Formula; Space group; Method; Result
Cs4 Cu1 K1 Sb2; R-3m; r²SCAN+rVV10 shifted to the HSE06 gap; "long-wavelength index of refraction 2.58; electronic contribution to the dielectric constant 6.68; refractive index at 589 nm 3.94; zero-frequency electronic birefringence Δn(0) 0.275; double refraction for 589 nm light 1.837; direct optical absorption onset E_onset at 1 μm⁻¹ 1.85 eV"
Cu6Au2Ga; C2/m; r2SCAN; electronic density of states N(EF) with SO coupling 0.28 per eV per atom
Cs3Cd2GeCl9; P-3m1; r²SCAN+rVV10; ΔHf -1.77 eV per atom
CrMnFe2; Immm; r2SCAN; "Fermi-level DOS projected onto Cr 3d orbitals (per eV per Cr atom) 0.35; Fermi-level DOS projected onto Mn 3d orbitals (per eV per Mn atom) 0.22; Fermi-level DOS projected onto Fe 3d orbitals (per eV per Fe atom) 0.35"